First-principles data

Q: What does r²SCAN give for PrPdPb [P-62m, #189]?
A: The occupation n_5d per Pr atom is 2.1, the occupied Pr 5d band center relative to the Fermi level is -2.25 eV, the occupation n_4d per Pd atom is 9.3, the occupied Pd 4d band center relative to the Fermi level is -3.28 eV, the occupation n_6s per Pb atom is 1.5 and the occupied Pb 6s band center relative to the Fermi level is -9.00 eV.

Task: estimate the r²SCAN result for DyNiB4 [I4/mmm].
Answer: occupation n_5d per Dy atom 2.0, occupied Dy 5d band center relative to the Fermi level -4.11 eV, occupation n_3d per Ni atom 8.7, occupied Ni 3d band center relative to the Fermi level -2.79 eV, occupation n_2p per B atom 2.5 and occupied B 2p band center relative to the Fermi level -4.97 eV

Task: estimate the r²SCAN result for CeSmN₂ [R-3m, #166].
Answer: occupation n_5d per Ce atom 1.6, occupied Ce 5d band center relative to the Fermi level -2.97 eV, occupation n_4f per Ce atom 1.0, occupied Ce 4f band center relative to the Fermi level -1.11 eV, occupation n_5d per Sm atom 1.5 and occupied Sm 5d band center relative to the Fermi level -2.76 eV

Task: estimate the r²SCAN result for TiMnRh₂ [P4/mmm, #123].
Answer: occupation n_3d per Ti atom 2.7, occupied Ti 3d band center relative to the Fermi level -2.99 eV, occupation n_3d per Mn atom 5.5, occupied Mn 3d band center relative to the Fermi level -3.09 eV, occupation n_4d per Rh atom 8.4 and occupied Rh 4d band center relative to the Fermi level -3.25 eV

Task: estimate the r²SCAN result for MnRhPdPt [Pmmm, #47].
Answer: occupation n_5d per Pt atom 9.0 and occupied Pt 5d band center relative to the Fermi level -3.45 eV

Task: estimate the r2SCAN+rVV10 result for C₂₂H₂₂Cl₂CuN₂O₈S₂ [P-1, #2].
Answer: occupation n_2p per C atom 2.9, C 2p-band center vs. VBM (occupied states) -5.15 eV, occupation n_2p per O atom 4.7, O 2p-band center vs. VBM (occupied states) -3.67 eV, occupation n_3p per S atom 3.9 and S 3p-band center vs. VBM (occupied states) -3.52 eV

Task: estimate the r²SCAN result for Ti₅ZnBi₂ [I4/mcm, #140].
Answer: occupation n_3d per Ti atom 3.1, occupied Ti 3d band center relative to the Fermi level -1.26 eV, occupation n_3d per Zn atom 9.9, occupied Zn 3d band center relative to the Fermi level -7.06 eV, occupation n_6s per Bi atom 1.6 and occupied Bi 6s band center relative to the Fermi level -11.96 eV

Q: What does r2SCAN+rVV10 give for C₂H₃ClCu₂N₄S [C2/c, #15]?
A: The occupation n_3d per Cu atom is 9.7, the Cu 3d-band center vs. VBM (occupied states) is -1.03 eV, the occupation n_2p per C atom is 2.6, the C 2p-band center vs. VBM (occupied states) is -6.19 eV, the occupation n_2p per N atom is 3.1 and the N 2p-band center vs. VBM (occupied states) is -6.06 eV.

Task: estimate the r²SCAN result for CeMnIrSi₂ [I-4m2, #119].
Answer: occupation n_5d per Ir atom 8.1, occupied Ir 5d band center relative to the Fermi level -3.46 eV, occupation n_3p per Si atom 2.9 and occupied Si 3p band center relative to the Fermi level -3.68 eV

Task: estimate the r2SCAN+U result for Cs₂U₂O₅F₂ [C2/m, #12].
Answer: occupation n_2p per O atom 4.6, O 2p-band center vs. VBM (occupied states) -2.73 eV, occupation n_2p per F atom 5.5 and F 2p-band center vs. VBM (occupied states) -4.66 eV

Q: What does r²SCAN give for Rh₆Sn₄B [P6₃/mmc, #194]?
A: The occupation n_4d per Rh atom is 8.4, the occupied Rh 4d band center relative to the Fermi level is -2.79 eV, the occupation n_5s per Sn atom is 1.4, the occupied Sn 5s band center relative to the Fermi level is -8.02 eV, the occupation n_5p per Sn atom is 2.4 and the occupied Sn 5p band center relative to the Fermi level is -3.75 eV.

Task: estimate the r2SCAN+rVV10 result for BaAg₂GeSeS₃ [Cm, #8].
Answer: occupation n_4p per Ge atom 2.2, occupation n_4p per Se atom 4.8, Se 4p-band center vs. VBM (occupied states) -3.23 eV, occupation n_3p per S atom 4.9 and S 3p-band center vs. VBM (occupied states) -3.59 eV

Task: estimate the r²SCAN result for Hf₄Mn₇Ge₆ [Im-3m, #229].
Answer: occupation n_5d per Hf atom 3.2, occupied Hf 5d band center relative to the Fermi level -2.62 eV, occupation n_3d per Mn atom 5.8, occupied Mn 3d band center relative to the Fermi level -2.50 eV, occupation n_4s per Ge atom 1.4 and occupied Ge 4s band center relative to the Fermi level -9.41 eV

Task: estimate the r²SCAN result for Zr6AuIn [P4/mmm].
Answer: occupation n_4d per Zr atom 3.1, occupied Zr 4d band center relative to the Fermi level -1.36 eV, occupation n_5d per Au atom 9.5, occupied Au 5d band center relative to the Fermi level -4.87 eV, occupation n_5s per In atom 1.1 and occupied In 5s band center relative to the Fermi level -6.18 eV

Task: estimate the r²SCAN result for Rh₂Zn₅Ga [Pbam, #55].
Answer: occupation n_4p per Ga atom 2.9 and occupied Ga 4p band center relative to the Fermi level -4.40 eV

Q: What does r²SCAN give for EuZn₂Ge₂ [I4/mmm, #139]?
A: The occupation n_5d per Eu atom is 1.9, the occupied Eu 5d band center relative to the Fermi level is -4.05 eV, the occupation n_4f per Eu atom is 6.9, the occupied Eu 4f band center relative to the Fermi level is -0.61 eV, the occupation n_3d per Zn atom is 9.9 and the occupied Zn 3d band center relative to the Fermi level is -8.13 eV.